Calculated properties

amorphous In-Zn-O with In:Zn = 1:3, O atom (bonded to 3 In and 1 Zn; to 2 In and 2 Zn without the defect; 3.14 Å from the defect) at an O vacancy (charge 0; the missing O was bonded to 3 In and 1 Zn; nearest metals In at 1.8 Å, In at 2.0 Å, Zn at 2.5 Å, In at 2.7 Å and In at 3.5 Å)
functional: HSE06 on r2SCAN geometries
remark: such values missed their lab check; a learned potential made the glass; it may ionize in a larger cell
¹⁷O NMR quadrupolar coupling parameter C_Q: 2.43 MHz

amorphous In-Zn-O with In:Zn = 1:1, O atom (bonded to 3 In; 3.54 Å from the defect) at an O vacancy with one H 2.0 Å away (charge -1; as H on metal; the missing O was bonded to 3 In and 1 Zn; the metals nearest to the vacant site are Zn at 1.5 Å, In at 2.0 Å, In at 2.3 Å, In at 2.8 Å and In at 3.0 Å)
functional: DFT (r2SCAN)
remark: such values missed their lab check; a learned potential made the glass; it may ionize in a larger cell; metals trap two of the electrons, and in HSE06 such forms are almost never as stable as charge +1
¹⁷O NMR quadrupolar coupling parameter C_Q: 4.55 MHz
asymmetry η_Q of the quadrupole coupling tensor: 0.32

amorphous In-Ga-Zn oxide (In:Ga:Zn = 4:1:1), O atom (bonded to 3 In and 1 Zn; 3.53 Å from the defect) at interstitial H (charge -1; as H on metal; nearest metals Zn at 1.6 Å, In at 1.9 Å, Ga at 2.8 Å, In at 2.9 Å and Ga at 3.0 Å)
functional: DFT (r2SCAN)
remark: such values missed their lab check; a learned potential made the glass; usually not the lowest form at this charge; includes a lasting rearrangement of the glass
¹⁷O NMR quadrupolar coupling parameter C_Q: -2.17 MHz
asymmetry η_Q of the quadrupole coupling tensor: 0.28

amorphous oxide with a metal composition of In:Ga:Zn = 1:1:2, O atom (bonded to 1 In, 1 Ga and 2 Zn; 2.44 Å from the defect) at interstitial H (charge -1; as H on metal; nearest metals Ga at 1.7 Å, Zn at 2.2 Å, In at 2.2 Å, Zn at 2.8 Å and In at 3.1 Å)
functional: HSE06 on r2SCAN geometries
remark: such values missed their lab check; a learned potential made the glass; usually not the lowest form at this charge
¹⁷O NMR quadrupolar coupling parameter C_Q: -1.86 MHz

amorphous oxide with a metal composition of In:Ga:Zn = 2:1:3, O atom (bonded to 2 In and 2 Zn; 2.84 Å from the defect) at an O vacancy holding two H (charge +2; as one H on metal and a hydroxyl; the missing O was bonded to 3 In and 1 Zn; nearest metals In at 2.1 Å, In at 2.1 Å, Zn at 2.5 Å, In at 2.6 Å and Zn at 3.2 Å)
functional: HSE06 on r2SCAN geometries
remark: such values missed their lab check; a learned potential made the glass
¹⁷O NMR quadrupolar coupling parameter C_Q: 1.86 MHz

amorphous Ga-Zn oxide (Ga:Zn = 1:2), O atom (bonded to 1 Ga and 3 Zn; 3.39 Å from the defect) at an O vacancy with one H 2.8 Å away (charge -1; as H on metal; the missing O was bonded to 3 Ga; the metals nearest to the vacant site are Ga at 1.5 Å, Ga at 1.6 Å, Ga at 2.5 Å, Zn at 3.3 Å and Zn at 3.7 Å)
functional: DFT (r2SCAN)
remark: such values missed their lab check; a learned potential made the glass; metals trap two of the electrons, and in HSE06 such forms are almost never as stable as charge +1
¹⁷O NMR quadrupolar coupling parameter C_Q: 3.51 MHz
asymmetry η_Q of the quadrupole coupling tensor: 0.76

amorphous Ga-Zn-O with Ga:Zn = 2:1, O atom (bonded to 3 Ga; 3.23 Å from the defect) at an O vacancy (charge +2; the missing O was bonded to 3 Ga; nearest metals Ga at 1.7 Å, Ga at 1.9 Å, Ga at 2.5 Å, Ga at 3.3 Å and Zn at 3.3 Å)
functional: DFT (r2SCAN)
remark: such values missed their lab check; a learned potential made the glass; includes a lasting rearrangement of the glass
¹⁷O NMR quadrupolar coupling parameter C_Q: 5.10 MHz
asymmetry η_Q of the quadrupole coupling tensor: 0.67

amorphous oxide with a metal composition of In:Ga:Zn = 1:3:6, O atom (bonded to 2 Ga and 1 Zn; to 2 Ga and 2 Zn without the defect; 2.47 Å from the defect) at an O vacancy (charge 0; the missing O was bonded to 1 Ga and 3 Zn; nearest metals Ga at 1.6 Å, Zn at 1.6 Å, Zn at 2.1 Å, Zn at 2.4 Å and Ga at 3.4 Å)
functional: DFT (r2SCAN)
remark: such values missed their lab check; a learned potential made the glass; the sign means little, as η is near 1
¹⁷O NMR quadrupolar coupling parameter C_Q: -3.41 MHz
asymmetry η_Q of the quadrupole coupling tensor: 0.93

amorphous oxide with a metal composition of In:Ga:Zn = 5:1:6, O atom (bonded to 1 In, 1 Ga and 2 Zn at 1.88 to 2.23 Å), no defects, quench #5
functional: LAK on r2SCAN geometries
remark: such values missed their lab check; a learned potential made the glass
¹⁷O NMR quadrupolar coupling parameter C_Q: 1.78 MHz

amorphous oxide with a metal composition of In:Ga:Zn = 1:2:1, O atom (bonded to 1 In and 2 Ga; 3.11 Å from the defect) at interstitial H (charge -1; as a hydroxyl; nearest metals Ga at 2.3 Å, Ga at 2.3 Å, Zn at 2.8 Å, Zn at 3.0 Å and In at 3.0 Å)
functional: HSE06 on r2SCAN geometries
remark: such values missed their lab check; a learned potential made the glass; metals trap two of the electrons, and in HSE06 such forms are almost never as stable as charge +1; includes a lasting rearrangement of the glass
¹⁷O NMR quadrupolar coupling parameter C_Q: 4.41 MHz

amorphous oxide with a metal composition of In:Ga:Zn = 10:1:1, O atom (bonded to 2 In and 1 Ga; 2.02 Å from the defect) at interstitial H (charge -1; as a hydroxyl; nearest metals Ga at 2.7 Å, Zn at 2.7 Å, In at 2.8 Å, In at 3.0 Å and In at 3.2 Å)
functional: DFT (r2SCAN)
remark: such values missed their lab check; a learned potential made the glass; it may ionize in a larger cell; metals trap two of the electrons, and in HSE06 such forms are almost never as stable as charge +1; includes a lasting rearrangement of the glass
¹⁷O NMR quadrupolar coupling parameter C_Q: 3.95 MHz
asymmetry η_Q of the quadrupole coupling tensor: 0.61

amorphous In-Ga-O with In:Ga = 3:1, O atom (bonded to 2 In and 1 Ga; 3.77 Å from the defect) at an O vacancy holding two H (charge 0; as two H on metals; the missing O was bonded to 3 In and 1 Ga; nearest metals Ga at 2.1 Å, In at 2.2 Å, In at 2.2 Å, In at 2.3 Å and In at 3.6 Å)
functional: LAK on r2SCAN geometries
remark: such values missed their lab check; a learned potential made the glass
¹⁷O NMR quadrupolar coupling parameter C_Q: 5.81 MHz

amorphous In-Ga-O with In:Ga = 1:1, O atom (bonded to 2 In and 1 Ga; 2.91 Å from the defect) at an O vacancy holding one H (charge +1; as H on metal; the missing O was bonded to 1 In and 2 Ga; nearest metals Ga at 1.9 Å, Ga at 1.9 Å, In at 2.4 Å, In at 3.4 Å and Ga at 3.5 Å)
functional: HSE06 on r2SCAN geometries
remark: such values missed their lab check; a learned potential made the glass
¹⁷O NMR quadrupolar coupling parameter C_Q: 5.66 MHz

amorphous oxide with a metal composition of In:Ga:Zn = 2:3:1, O atom (bonded to 2 Ga and 1 Zn; 3.95 Å from the defect) at an O vacancy (charge +2; the missing O was bonded to 1 In, 1 Ga and 1 Zn; nearest metals Zn at 1.7 Å, Ga at 1.9 Å, In at 2.3 Å, Ga at 3.5 Å and Ga at 3.8 Å)
functional: LAK on r2SCAN geometries
remark: such values missed their lab check; a learned potential made the glass
¹⁷O NMR quadrupolar coupling parameter C_Q: 4.04 MHz

amorphous In-Zn-O with In:Zn = 1:5, O atom (bonded to 2 In and 2 Zn; 3.28 Å from the defect) at an O vacancy (charge 0; the missing O was bonded to 2 In and 2 Zn; nearest metals Zn at 1.7 Å, In at 1.9 Å, In at 2.3 Å, Zn at 2.3 Å and Zn at 2.9 Å)
functional: DFT (r2SCAN)
remark: such values missed their lab check; a learned potential made the glass; it may ionize in a larger cell
¹⁷O NMR quadrupolar coupling parameter C_Q: -2.79 MHz
asymmetry η_Q of the quadrupole coupling tensor: 0.35

amorphous oxide with a metal composition of In:Ga:Zn = 1:3:2, O atom (bonded to 1 In, 1 Ga and 1 Zn; 2.95 Å from the defect) at interstitial H (charge -1; as H on metal; nearest metals Zn at 1.7 Å, Zn at 1.7 Å, Ga at 2.6 Å, Ga at 3.0 Å and Zn at 3.6 Å)
functional: LAK on r2SCAN geometries
remark: such values missed their lab check; a learned potential made the glass; usually not the lowest form at this charge
¹⁷O NMR quadrupolar coupling parameter C_Q: 5.13 MHz